ordered Hf0.5Ti0.5SnS4 in C2/m, No. 12 | PBE (remark: doubtful: the gap is so narrow that the bands may be crossed or inverted) | theoretical bandgap 0.1 eV
SbBP2 in P3m1, on the lattice of AlBP2 | LDA (VWN) | theoretical bandgap 0.0 eV
Mg5ZnS6 in C2/m, No. 12, -1% axial strain in the [100] direction | HSE06@PBE | theoretical bandgap 2.8 eV
Fe2Pt3 in I4/mmm, No. 139, cell parameters taken from Fe2Ni3 | PBE | theoretical bandgap 0.0 eV
AlNbO4 in P-4m2, No. 115, cell parameters taken from ScNbO4 | GW (G0W0 from PBE) | theoretical bandgap 3.0 eV
Pb2F3Cl in R3m, No. 160 | PBE | theoretical bandgap 4.0 eV
Sb2STe2 in R3m, No. 160, (0001) plane strained biaxially by +0.5% | HSE06@PBE (remark: doubtful: the k-points may have missed a band edge, or a crossing of bands) | theoretical bandgap 0.6 eV
RuCo in R-3m, No. 166, cell parameters taken from RuIr | LDA | theoretical bandgap 0.0 eV